Computed values

Task: estimate the RPBE result for the Σ7 (321)[-111] symmetric tilt grain boundary in bcc Mo (loaded normal to the GB at 0 K, lateral dimensions fixed, 30-site bicrystal, minimum width 2.7 Å, GB spacing 13 Å, 450 eV cutoff, strain relative to the clean bicrystal length, tension positive).
Answer: stress along the loading direction at 12% strain 17.1 GPa